crystal & symmetry & functional & remark & result \\
\hline
BeB2C2 & Pmmn & HSE06 & - & calculated least direct gap 1.67 eV; calculated band gap with spin-orbit coupling 1.09 eV \\
Li6CrO5Br & I-4m2 & r2SCAN+U & - & mean electron effective mass 3.80 electron masses \\
Rb4Sb2S5 & Cm & r2SCAN+rVV10 & - & hole mass (at 5° from a) 0.99 m_e; hole mass (along b) 2.1 m_e; hole mass (at 5° from the normal to the ab plane) 3.8 m_e \\
MgZnS2 & I-42d & r2SCAN shifted to the HSE06 gap & - & onset of direct absorption at 1 per μm 3.96 eV; calculated onset above band gap 0.02 eV; onset of direct absorption at 10 per μm 4.95 eV; direct absorption at 589 nm 0.00 per μm; efficiency of an ideal solar cell 0.5 μm thick by direct absorption 0.0 % \\
Na2ZnB6O11 & C2/c & r2SCAN & - & mean electron effective mass 0.63 electron masses \\
Ba2Sb2As & Immm & r2SCAN+rVV10 & - & mean Bader basin volume (Ba) 28.7 Å³; mean Bader basin volume (Sb) 39.2 Å³; mean Bader basin volume (As) 32.1 Å³ \\
CsKTe5 & Cm & r2SCAN+rVV10 & - & nearest neighbours (Te–Te) 2.79 Å; nearest neighbours (K–Te) 3.70 Å; nearest neighbours (Cs–Te) 3.75 Å \\
Pd9In2Bi & P4/mmm & r2SCAN & - & interband ε2 (3 eV) 12; interband ε2 (5 eV) 5.3 \\
Fe2Ni & C2/m & r2SCAN & - & mean Bader charge (Fe) 0.17 e; mean Bader charge (Ni) -0.35 e \\
FeAlO3 & Pna21 & r2SCAN+U shifted to the HSE06 gap & - & onset of direct absorption at 1 per μm 3.95 eV; calculated onset above band gap 0.31 eV; onset of direct absorption at 10 per μm 4.10 eV; direct absorption at 589 nm 0.00 per μm; efficiency of an ideal solar cell 0.5 μm thick by direct absorption 0.1 % \\
Nd2B5 & C2/c & r2SCAN & - & bulk modulus 120 GPa \\
C12H24MnN6O8 & P-1 & r2SCAN+rVV10 shifted to the HSE06 gap & - & refractive index at long wavelengths 1.63; electronic permittivity 2.67; refractive index at 589 nm 1.66; birefringence at long wavelengths 0.238; birefringence at 589 nm 0.264; Abbe number 28 \\
K2FeF5 & Pnma & r2SCAN+U & - & electrons per atom (filled shells, K 3p) 6.0; band centre from the valence band top (filled shells, K 3p) -10.13 eV; electrons per atom (filled shells, Fe 3d) 5.5; band centre from the valence band top (filled shells, Fe 3d) -4.92 eV; electrons per atom (filled shells, F 2p) 5.7; band centre from the valence band top (filled shells, F 2p) -1.97 eV \\
C1b MnCoSb & - & r2SCAN & metallic, and in good metals electrons carry most of the heat & bulk over shear modulus 1.68; longitudinal sound speed 4.85 km/s; transverse sound speed 2.79 km/s; mean sound speed 3.10 km/s; Debye temperature 361 K; minimum lattice thermal conductivity 0.89 W/(m K) \\
NiCu5Al2 & P4/mmm & r2SCAN & - & electrons per atom (filled shells, Ni 3d) 9.0; band centre from the Fermi level (filled shells, Ni 3d) -1.69 eV; electrons per atom (filled shells, Cu 3d) 9.7; band centre from the Fermi level (filled shells, Cu 3d) -3.46 eV; electrons per atom (filled shells, Al 3p) 2.7; band centre from the Fermi level (filled shells, Al 3p) -4.14 eV \\
Ni2Pt3Ag & P4/mmm & r2SCAN & - & resistivity times mean free path along worst axis 12.9 ×10⁻¹⁶ Ω m²; spin polarisation of current 41 % \\
K2Fe(SO4)2·2H2O & P-1 & r2SCAN+U & - & bulk over shear modulus 2.23; longitudinal sound speed 4.80 km/s; transverse sound speed 2.54 km/s; mean sound speed 2.84 km/s; Debye temperature 373 K; minimum lattice thermal conductivity 1.1 W/(m K) \\
La2MnIr3As4 & P-4m2 & r2SCAN & - & states at the Fermi level 0.39 per eV per atom \\
Na4GeO4 & P-1 & r2SCAN & - & mean Bader charge (Na) 0.86 e; mean Bader charge (Ge) 2.34 e; mean Bader charge (O) -1.45 e \\
Ti2IrAl3 & P63/mmc & r2SCAN & - & nearest neighbours (Ir–Al) 2.52 Å; nearest neighbours (Ti–Al) 2.95 Å \\
La2Cu2GeSi & P-6m2 & r2SCAN & - & formation energy -0.70 eV per atom \\
V12Al3Sb & Pmmm & r2SCAN & - & formation energy -0.19 eV per atom \\
AlGe & Cmc21 & r2SCAN & - & plasma frequency 5.40 eV; rms Fermi velocity 13.2 ×10⁵ m/s; resistivity times mean free path 25.3 ×10⁻¹⁶ Ω m²; lowest plasma frequency 1.56 eV; highest plasma frequency 9.06 eV; resistivity times mean free path along best axis 9.53 ×10⁻¹⁶ Ω m² \\
MnRhTiO6 & P-31c & r2SCAN+U & - & net magnetic moment 0.22 μB per atom \\